Computed values

When Mn3Ni5 (space group Cmmm) is calculated with r2SCAN meta-GGA, the interband ε_2 at 3 eV is 19 and the interband ε_2 at 5 eV is 6.2.